Ba2AuP(110) slab (Fm-3m), 11.0 Å thick film by r2SCAN+D3(BJ)-ATM+SOC => ionisation energy 2.9 eV